amorphous InGaZnO4 of low density (4.75 g/cm³), O atom (bonded to 2 In and 1 Zn; 3.01 Å from the defect) at an O vacancy holding one H (charge +1; as H on metal; the missing O was bonded to 2 In and 1 Ga; nearest metals Ga at 1.9 Å, In at 2.1 Å, In at 2.5 Å, Ga at 3.3 Å and In at 3.7 Å) by HSE06 on r2SCAN geometries (remark: such values missed their lab check; a learned potential made the glass) → quadrupole coupling C_Q of ¹⁷O 5.26 MHz